Simulation summary

| formula | space group | method | ratio of POP to total scattering rate for electrons in the pristine crystal at T = 600 K [%] | thermoelectric power factor (PF) anisotropy ratio, best/worst axis, with electron doping optimised for the best axis (AMSET, T = 600 K) | AMSET-calculated best-axis power factor (PF) at 600 K, maximized over electron concentration [μW/(cm K²)] | σ (AMSET, ne = 10¹⁹ cm⁻³, T = 600 K) [S/cm] | μe (n = 10¹⁹ cm⁻³, 600 K, AMSET) [cm2/V·s] |
|---|---|---|---|---|---|---|---|
| Zn3TeS2 | Fdd2 | AMSET without the carriers' screening of phonons (r2SCAN's bands fitted to HSE06's, with spin-orbit coupling) | 96 | 1.1 | 4.4 | 129 | 81 |